DFT results

1. PdGeBi [C2/m], (100) surface, 17.5 Å film: DFT (PBEsol) surface formation energy 0.62 J m-2
2. Sc5S2 [C2/c], (001) surface, 12.4 Å film: hybrid DFT (HSE06) (remark: doubtful: it includes the strain energy of another functional's geometry) surface formation energy 1.30 J m-2
3. Mo$_2$W$_2$Ta [R-3m, No. 166], (0001)-oriented surface, 4.6 Å film: EAM (force field) surface formation energy 2.71 J m-2
4. V$_2$Ti$_2$C$_3$ [C2/m, No. 12], (001)-oriented surface, 14.8 Å film: PET-OMat-S (machine-learned potential) surface formation energy 2.15 J m-2
5. Hf$_3$Si [I-4, No. 82], (110)-oriented surface, 7.6 Å film: rVV10 (remark: doubtful: it includes the strain energy of another functional's geometry) surface formation energy 2.07 J m-2
6. (111)-oriented vacancy-ordered double perovskite TiK2Cl6 surface [Fm-3m], 11.2 Å thick: DFT (PBEsol) surface formation energy 0.06 J m-2
7. Ca2N2S [C2/c], (010) surface, 5.8 Å film: TM (remark: doubtful: it includes the strain energy of another functional's geometry) surface formation energy 0.78 J m-2
8. SrYPt2P2 [P-3m1], (11-20) surface, 8.2 Å film: DFT (PBEsol) surface formation energy 1.38 J m-2
9. ZrPdSn [P63/mmc], (10-10) surface, 12.1 Å film: DFT (PBEsol) surface formation energy 1.62 J m-2
10. BaCuBi [I41md], (110) surface, 8.3 Å film: DFT (r2SCAN) surface formation energy 0.52 J m-2
11. Pd$_2$IrLa$_3$Mg$_3$ [P-62m, No. 189], (10-10)-oriented surface, 13.0 Å film: DFT (r2SCAN) (remark: doubtful: it includes the strain energy of another functional's geometry) surface formation energy 0.97 J m-2
12. CaNbO3 [Pnma], (100) surface, 8.5 Å film: hybrid DFT (HSE06) (remark: doubtful: it includes the strain energy of another functional's geometry) surface formation energy 1.28 J m-2
13. Mn$_7$Zr$_6$ [R-3m, No. 166], (10-11)-oriented surface, 12.5 Å film: DFT (r2SCAN) surface formation energy 2.34 J m-2
14. ZnCa$_5$O$_6$ [C2/m, No. 12], (010)-oriented surface, 10.0 Å film: hybrid DFT (HSE06) surface formation energy 1.43 J m-2
15. RbNa2H3 [Immm], (010) surface, 9.5 Å film: hybrid DFT (HSE06) surface formation energy 0.20 J m-2
16. Hf$_4$SiP [P4/mcc, No. 124], (101)-oriented surface, 8.1 Å film: r2SCAN+SOC (remark: doubtful: it includes the strain energy of another functional's geometry) surface formation energy 2.22 J m-2
17. Cd2ZnSe3 [Cmc21], (110) surface, 8.2 Å film: hybrid DFT (HSE06) surface formation energy 0.27 J m-2
18. AlInSc [P-6m2, No. 187], (11-20)-oriented surface, 13.9 Å film: hybrid DFT (HSE06) (remark: doubtful: it includes the strain energy of another functional's geometry) surface formation energy 0.88 J m-2
19. Ni2CuSn4 [R-3m], (0001) surface, 8.6 Å film: hybrid DFT (HSE06) (remark: doubtful: it includes the strain energy of another functional's geometry) surface formation energy 0.95 J m-2
20. In$_2$PAs [Pmc2$_1$, No. 26], (010)-oriented surface, 7.3 Å film: DFT (r2SCAN) surface formation energy 0.51 J m-2
21. Zn$_2$Mg$_3$ [Immm, No. 71], (100)-oriented surface, 6.6 Å film: MS0 (remark: doubtful: it includes the strain energy of another functional's geometry) surface formation energy 0.88 J m-2
22. Ga$_4$NP$_2$As [Cm, No. 8], (010)-oriented surface, 9.3 Å film: r2SCAN+D4 (remark: doubtful: it includes the strain energy of another functional's geometry) surface formation energy 0.84 J m-2
23. AlCu$_2$TeSe$_2$ [Cmc2$_1$, No. 36], (110)-oriented surface, 11.9 Å film: HISS (remark: doubtful: it includes the strain energy of another functional's geometry) surface formation energy 0.40 J m-2
24. Bi3AsSe2 [C2/c], (010) surface, 6.9 Å film: PET-OMat-S (machine-learned potential) surface formation energy 0.44 J m-2